RuF₅···HN(CH₃)₂ reactant complex on the gas-phase protonolysis pathway to Ru(N(CH₃)₂)F₄ + HF, quartet
functional: ωB97X-D3(BJ)
Ru–F separation for the bond that undergoes scission in the reaction: 1.85 Å
Mayer bond index of the Ru-F bond that the reaction cleaves: 0.84
H–N separation for the bond that undergoes scission in the reaction: 1.02 Å
Mayer bond index of the H-N bond that the reaction cleaves: 0.93
separation of the ruthenium and nitrogen atoms between which the reaction forms a bond: 2.12 Å
MBO(Ru–N) for the bond formed during the reaction: 0.58